First-principles data

According to BEEF-vdW, a Pd substitutional on Pt (PdPt) (site 2 of 2) in Pt2Al [Pnma] (Pd doping level: 6.25%) has a density of states within about 0.4 eV of the Fermi level of 0.365 states/eV per atom.
At the r2SCAN+D3(BJ) level, an ultrathin sheet of ZrSn2S2Se4 [C2/m] (2 ML) shows a cleavage energy of 0.31 J/m².
According to rVV10, an As substitutional on Se (AsSe) (site 1 of 3) in TaSn2S3Se3 [P3m1] (1 out of 12) has a density of states within about 0.4 eV of the Fermi level of 0.331 states/eV per atom.
According to r²SCAN, Cd4HgZnS6 [P3m1] has a lattice constant a of 4.100 Å and a lattice constant c of 20.21 Å.
According to r2SCAN+rVV10, MgPbS2 [R-3m] has a volume of 21.8 Å³ per atom.
At the PET-OMat-S (machine-learned potential) level, Ru8CoRhNi6 [Cm] shows a formation energy of 0.15 eV per atom.
At the SevenNet-0+D3(BJ) (machine-learned potential) level, a neutral missing Si atom (VSi) (4-fold site) in Si6C5Ge [C222] (48-atom simulation cell, with respect to the elemental phases) shows a formation energy of 4.34 eV.
According to LDA, a (100) slab of Ca2Ir2Al3 [C2/m] (9.4 Å thin film) has a work function of 3.64 eV.
According to HSE06, an As substitutional on Ge (AsGe) (4-fold site) in Ti2IrGe2 [C2/m] (1 out of 12) has a substitution energy of 0.05 eV.
According to r2SCAN+SOC, BaPt3As [C2/c] has a density of states within about 0.4 eV of the Fermi level of 0.448 states/eV per atom.
At the vdW-DF-C09 level, a neutral Te interstitial in SrLaAgS2Te [Cmcm] (36-atom cell, from the pure elements) (remark: doubtful: it includes the strain energy of another functional's geometry) shows a formation energy of 0.87 eV.
According to PET-OMat-S (machine-learned potential), a neutral missing Cu atom (VCu) in NbRh2Cu [P4/mmm] (32-atom simulation cell, with respect to the elemental phases) has a formation energy of 1.70 eV.
According to LDA, a P substitutional on Te (PTe) in Ir2AuTe4 [Fd-3m] (1 out of 32) has a density of states within about 0.4 eV of the Fermi level of 0.403 states/eV per atom.
At the HSE06 level, Fr5AuBr4 [Fmmm] shows a calculated widest gap near the Fermi level of 3.016 eV and a calculated gap between filled and empty levels of 3.016 eV.
At the LDA+U level, a (11-20) slab of LiNbO3-type magnesium titanate (7.6 Å thin film) shows an ionization energy of 6.97 eV.
According to HSE06, Sr2GaSiN [P21/m] has a calculated band gap of 0.62 eV.
According to BLYP, a (001) slab of Rb2CoF4 [I4/mmm] (6.8 Å thin film) (remark: doubtful: it includes the strain energy of another functional's geometry) has a surface energy of 0.12 J/m².
According to LDA, SrS2 [C2/c] (remark: doubtful: it includes the strain energy of another functional's geometry) has a formation energy of -1.56 eV per atom.
At the GGA-PBEsol level, neutral antisite Mo on the W sublattice (MoW) (next to 2 Mo and 6 W) in W8Mo [I4/mmm] (calculated in a cell of 27 atoms) shows a density of states within about 0.4 eV of the Fermi level of 0.534 states/eV per atom.
At the HSE06+D3(BJ) level, the neutral Ar interstitial (Ar_i) in La2SnI2 [P-3m1] (35-atom simulation cell, with respect to the elemental phases) (remark: doubtful: it includes the strain energy of another functional's geometry) shows a formation energy of 0.67 eV.
According to HSE06, the (10-10) surface of InAl2P2As [P63mc] (6.9 Å film) has an electron affinity of 3.72 eV.
At the HSE06 level, a neutral native Sn interstitial (Sn_i) in Sn2GeSi9 [P1] (calculated in a cell of 24 atoms) shows a calculated gap between filled and empty levels of 0.000 eV.
At the SCAN+rVV10 level, BaSrAu2Sn [C2] (remark: doubtful: it includes the strain energy of another functional's geometry) shows an energy of mixing from Ba2Au2Sn and Sr2Au2Sn in the Immm structure of 11.40 meV/atom.
According to HSE03, a neutral missing Pt atom (VPt) in Ba6Pt2Au [P-31m] (calculated in a cell of 27 atoms) has a density of states within about 0.4 eV of the Fermi level of 0.685 states/eV per atom.